Computed values

With GGA-PBEsol, we obtain for the (100) face of IrO2 (iridium oxide) (P4_2/mnm) (9.0 Å thick) a mean NN distance of 1.946 Å, a film thickness measured between the outermost atomic centers of 8.671 Å and a minimum interatomic distance of 1.934 Å. Calculations on NaSrPb3B3N6 (R-3m) with HSE06 yield a hole conductivity effective mass (directional harmonic mean) of 0.411 m_e, a G_Hill of 40.62 GPa, an E_Hill of 104.2 GPa, a highest phonon frequency at q = 0 for the cell used in the calculation of 1680 cm⁻¹, a Hill-averaged Poisson ratio of 0.282 and a polycrystalline longitudinal sound velocity of 4.535 km/s. Calculations on an Au-on-Ag substitution (Au(Ag)) in AgMo7 (C2/m) (1/4 substitution) with r²SCAN+SOC yield a DOS near EF (about ±0.4 eV) of 0.669 states/eV per atom. With DD-r²SCANH, we obtain for a N-on-O substitution (N(O)) (site 1 of 3) in ordered Sr0.5Ca0.5Al2O4 (Imm2) (1/24 substitution) (remark: doubtful) a calculated widest band gap in the vicinity of the Fermi level of 5.450 eV. Calculations on the neutral Al vacancy (V(Al)) (10-fold site) in Al8Pd4Sr (C2/m) (26-atom cell, chemical potentials of the pure elements) with HSE06 (remark: doubtful: it includes the strain energy of another functional's geometry) yield a formation energy E_f of 1.92 eV. Calculations on ZnPd4Ti4(001) surface (I4/mmm) (7.6 Å thick) with vdW-DF-cx (remark: doubtful: it includes the strain energy of another functional's geometry) yield a γ_surf of 2.25 J/m2. With revTPSS, we obtain for a Ru-on-Mg substitution (Ru(Mg)) in MgO2 (magnesium peroxide) (Pa-3) (1/8 substitution) a cell spin magnetic moment of 2 μB and a highest spin magnetic moment among all atomic sites of 0.891 μB. Calculations on the (101) surface of La9Ga4 (I4/m) (4.7 Å film) with r²SCAN yield a DOS near EF (about ±0.2 eV) of 1.542 states/eV per atom. Calculations on ScBN2(001) surface (C2/m) (4.9 Å thick) with GGA-PBEsol yield an electron work function of 4.57 eV. With PET-OMat-S (machine-learned potential), we obtain for Pd2BaGe (P6_3/mmc) a compression modulus of 55 GPa. Calculations on InAg2MgBa(100) surface (I-4m2) (4.5 Å thick) with LDA (remark: doubtful) yield a DOS near EF (about ±0.2 eV) of 0.479 states/eV per atom. With GW (G₀W₀@r²SCAN), we obtain for a sheet of AlGaSe3 (Cmc2_1) (layer count 3) a calculated E_gap of 3.07 eV. Calculations on In5Ir2Ba(100) surface (Immm) (10.9 Å thick) with LDA (remark: doubtful: it includes the strain energy of another functional's geometry) yield a γ_surf of 1.13 J/m2. With MS1, we obtain for a neutral Si-on-Fe antisite (next to 2 Mn and 6 Si) in MnFeSi (P3m1) (36-atom cell) (remark: not the ground state) a cell spin magnetic moment of 14 μB and a highest spin magnetic moment among all atomic sites of 2.345 μB. Calculations on a neutral Cu-on-Ag antisite (Cu(Ag)) (site 2 of 3) in CuAg6 (I4/mmm) (35-atom supercell, Cu-rich conditions) with LDA (remark: doubtful: it includes the strain energy of another functional's geometry) yield a formation energy E_f of 0.67 eV. With r²SCAN+rVV10, we obtain for Fe substituting for Ir in TaMnIr2 (P4/mmm) (1 in 16) a DOS near EF (about ±0.4 eV) of 0.551 states/eV per atom, a spin polarization around the Fermi energy of -30.48 %, a cell spin magnetic moment of 31.11 μB and a highest spin magnetic moment among all atomic sites of 3.662 μB. With r²SCAN+rVV10, we obtain for the neutral Ni vacancy (V(Ni)) in CuNi (P6_3/mmc) (cell size N_atoms = 36) (remark: doubtful) a DOS near EF (about ±0.4 eV) of 0.950 states/eV per atom and a cell spin magnetic moment of 5.955 μB. Calculations on a sheet of SbVS4 (C2/m) (layer number N = 1) with r²SCAN+D3(BJ) yield a net spin moment of 0.30 μB/atom. With HSE12s, we obtain for CdNaRbO2(001) surface (C2/c) (7.2 Å thick) a calculated E_gap of 2.69 eV. With TM, we obtain for ordered W2O3I2.5Br1.5 (P1) (remark: doubtful: it includes the strain energy of another functional's geometry) a formation energy referenced to the C2/m phases of W2O3I4 and W2O3Br4 of -4.478 meV/atom. Calculations on YLaSiO5 (Pc) with GGA-PBEsol yield a G_Hill of 46.15 GPa, an E_Hill of 121.3 GPa and a Hill-averaged Poisson ratio of 0.314. Calculations on SnSr2 (Pnma) with HSE06 yield a calculated E_gap of 0.60 eV. With HSE06, we obtain for the (101) surface of Hf4SiP (P4/mcc) (10.1 Å film) an electron work function of 3.30 eV. Calculations on a neutral Pd-on-Al antisite (Pd(Al)) in AlAgPdPt (P4mm) (32-atom cell, chemical potentials of the pure elements) with HSE06 (remark: doubtful: it includes the strain energy of another functional's geometry) yield a formation energy E_f of 2.23 eV. Calculations on a Zr-on-Ta substitution (Zr(Ta)) in KTaO3 (potassium tantalate) (C2/m) (1/6 substitution) with r²SCAN yield a cell spin magnetic moment of 1 μB and a highest spin magnetic moment among all atomic sites of 0.515 μB. With r²SCAN, we obtain for the (010) surface of Ca2PtAu (Amm2) (7.8 Å film) a γ_surf of 0.92 J/m2. Calculations on Rh2IrTa3 (P4/mmm) with HSE06 yield a DOS near EF (about ±0.2 eV) of 0.643 states/eV per atom. Calculations on the (110) surface of Pd2ZnIn (Fm-3m) (8.9 Å film) with r²SCAN yield a DOS near EF (about ±0.2 eV) of 0.406 states/eV per atom. With GGA-PBEsol, we obtain for an Ag-on-Au substitution (Ag(Au)) in GaAu2Ba5 (Fmmm) (1/8 substitution) a DOS near EF (about ±0.4 eV) of 1.040 states/eV per atom. Calculations on a neutral Se vacancy (site 8 of 8) in Cd5Zn3Se8 (Cm) (32-atom cell, from the pure elements) with PET-OMAD-S+D3(BJ) (machine-learned potential) yield a formation energy E_f of 2.57 eV. Calculations on the neutral Ca vacancy (V(Ca)) in La2CaO4 (Fd-3m) (28-atom cell, chemical potentials of the pure elements) with MACE-MPA-0 (machine-learned potential) yield a formation energy E_f of 6.68 eV. With SG4, we obtain for the (11-20) surface of Ba2Ag2AsSb (P-6m2) (9.4 Å film) a valence band maximum below the vacuum level of 3.39 eV.